Simulation summary

| crystal | symmetry | theory | B0 [GPa] |
|---|---|---|---|
| Ti2Pt2Pd | P4/mbm | EAM (force field) | 136 |
| triclinic AgIrAu10 | #2 | SevenNet-0 (machine-learned potential) | 132 |
| cubic NbNi5 | #216 | MACE-MPA-0 (machine-learned potential) | 234 |
| GdNi4Si | Cmmm | r²SCAN | 166 |
| orthorhombic Ti4Ni2P3 | #38 | PBEsol | 194 |
| tetragonal Ni8Zr7Ti | #139 | EAM (force field) | 131 |
| trigonal Ca6Sb5P | #157 | PET-OMat-S (machine-learned potential) | 38 |
| monoclinic K2Na2Ag2SbBi | #6 | SevenNet-l3i5 (machine-learned potential) | 17 |